Computed values

- amorphous phase of In-Ga-Zn-O with 1:2:1 cation stoichiometry, Ga atom (neighbours O at 1.81, 1.83 and 1.87 Å; nearest metal Ga at 3.12 Å; 1.88 Å from the defect) with the most spin in its sphere at an O vacancy (charge +1; the missing O was bonded to 2 Ga and 1 Zn; nearest metals Ga at 1.9 Å, Zn at 1.9 Å, Ga at 1.9 Å, Ga at 3.1 Å and Ga at 3.3 Å): HSE06 on r2SCAN geometries (remark: not checked against measurements; a learned potential made the glass; the structure isn't a minimum in HSE06; this method's Ga and In couplings were 30 to 70% too small in two measured radicals; the isotropic part lacks core polarization; this form is never the stable one in HSE06) ⁶⁹Ga isotropic HFC constant 850 MHz, ⁶⁹Ga principal hyperfine coupling (smallest in magnitude) 803 MHz, ⁶⁹Ga HFC tensor principal value of intermediate magnitude 803 MHz, principal ⁶⁹Ga HFCC (largest in magnitude) 944 MHz
- the reaction Ir(CH2CHCH2)* → Ir(CH2CCH2)* + H* on Ir(111): RPBE//rev-vdW-DF2 transition-state energy relative to the adsorbed reactant 1.42 eV
- splitting of chemisorbed SiH2I into adsorbed SiH2 and an iodine adatom on Si-terminated TaSi2(10-12): RPBE//rev-vdW-DF2 transition-state energy relative to the adsorbed reactant 0.16 eV
- neutral B atom interacting with a neutral Cs atom in vacuum, lowest electronic state found, relative to the separated-atom limit: scalar-relativistic PBE0 (remark: not checked against measurements) pair interaction energy at an interatomic distance of 0.6 Å 363.6 eV, pair interaction energy at an interatomic distance of 0.7 Å 224.3 eV, pair interaction energy at an interatomic distance of 0.8 Å 146.5 eV, pair interaction energy at an interatomic distance of 0.9 Å 98.97 eV, pair interaction energy at an interatomic distance of 1 Å 67.38 eV, pair interaction energy at an interatomic distance of 1.1 Å 45.30 eV
- a Si dangling bond (backed by two Si and one O) near the interface of HfSiO4 on Si(001), 0.6 Å into the Si from interface 2, the lower (001) face of Si against HfSiO4: HSE06 (remark: one site in one model; this method failed its lab check) energy of the +1/0 charge transition level above the valence-band maximum of silicon 0.37 eV, depth of the (+1/0) transition level below the Si conduction band edge 0.76 eV, thermodynamic charge-state transition energy (+1/0) measured from the valence band top of amorphous HfSiO4 3.70 eV, depth of the (+1/0) defect level below the conduction band edge of amorphous HfSiO4 2.20 eV
- gaseous ScF⁻, doublet, anion of: scandium monofluoride: ωB97X-D3(BJ) Sc–F separation 1.913 Å
- neutral Ru atom interacting with a neutral Re atom in vacuum, positive sign corresponds to δ+ on Re, lowest electronic state obtained: scalar-relativistic r2SCAN permanent dipole moment (PDM) at R = 0.8 Å 0.20 D, permanent dipole moment (PDM) at R = 0.9 Å 0.07 D, permanent dipole moment (PDM) at R = 1 Å -0.12 D, permanent dipole moment (PDM) at R = 1.1 Å -0.22 D, permanent dipole moment (PDM) at R = 1.2 Å -0.35 D, permanent dipole moment (PDM) at R = 1.3 Å -0.29 D
- splitting of chemisorbed AlBrCl2 into adsorbed AlCl2 and a bromine adatom on Al-terminated Al3Ta(110): harmonic transition-state theory on r2SCAN+rVV10//rev-vdW-DF2 (remark: the same calculation in rev-vdW-DF2 missed its lab check on barriers) log10 of the forward rate coefficient in s⁻¹ at 200 °C 7.0, log10 of the forward rate coefficient in s⁻¹ at 300 °C 8.1, log10 of the forward rate coefficient in s⁻¹ at 400 °C 8.8, log10 of the backward rate constant in site⁻¹ s⁻¹ at 300 °C and unit coverages 11.4, log10 of the reaction probability per gas-surface collision at 300 °C 0.0
- gaseous SiHF2Br⁺, doublet, cation of: bromodifluorosilane: ωB97X-D3(BJ) F–Si–F angle 116 deg, bond angle ∠(F–Si–H) 117 deg
- Hf-doped W(110) (one substitutional Hf in the topmost layer): BEEF-vdW on rescaled rev-vdW-DF2 geometries (remark: the same calculation in rev-vdW-DF2 missed its lab check on pure metals) ΔE_sub (Hf from Hf(s), W to W(s)) -1.07 eV, segregation energy ΔE_seg referenced to a like site 4.4 Å beneath the surface (negative values favour this site) -0.82 eV
- Re on Hf's site beside a vacancy of S in free-standing monolayer 1T-HfS2: r2SCAN+rVV10 (remark: not checked against measurements) formation energy when neutral (from hcp Re, hcp Hf and α-S) 7.95 eV
- gas-phase dissociation SiMe2Et⁻ → SiMe2⁻ + C2H5: ωB97M-V//ωB97X-D3(BJ) (remark: not checked against measurements) dissociation energy at 0 K 3.04 eV
- Langmuir–Hinshelwood step cyclo[C(CC)CHCHCHCHCH](a) + O(a) → cyclo[C(CC)CCHCHCHCH](a) + OH(a) over Mo(111): optB88-vdW//rev-vdW-DF2 (remark: not checked against measurements) reaction energy for separately adsorbed reactants and products 0.35 eV
- NiAl(110) (clean surface), Mo atom (in Cl3MoO; bonded to O and 3 Cl, and to Ni and Al of the surface) of reacted MoOCl4 (split into Cl3MoO (on Al and Ni) and Cl (on Al and Ni)), surface coverage 1.08 nm⁻²: RPBE ΔSCF on r2SCAN+rVV10 geometries (remark: its lab check passed, but had no case like this; its calibration, in a metal, may not carry over; other products may be lower; less sure for a transition metal in a compound) binding energy Eb of the molybdenum 3d5/2 level with respect to the Fermi energy after calibration to one experimental line 228.82 eV
- B at the coincidence interface of Ru(0001) with Si-terminated 3C-SiC(111), one solute atom per 0.76 nm², matched at 4:3 surface cells, rotated by 30°, SiC strained by 1.4% and 1.4%: r2SCAN (remark: this method missed its lab check; an idealized interface, with no sites tried inside the SiC; a lower, rearranged form isn't counted) change in ideal work of separation per segregant atom, Rice-Wang thermodynamic model, segregant on the Ru fracture surface (negative if embrittling) 0.27 eV, work of separation with solute minus that without, per area (solute on the Ru side of the fracture) 0.06 J m-2
- second transition state in the aqueous cleavage of the Si-O bond of Si(NHSiH3)(OSiH3)(OH)-OSiH3 (a cluster model of silicon oxynitride) by water (helped by H3PO4), 3 further explicit waters, etchant at 1 mol/L, associative path; at this point: 2 H transfers: B3LYP-D4/C-PCM internuclear distance of the scissile Si–O bond to the leaving group 1.640 Å, magnitude of the imaginary wavenumber 497 cm^-1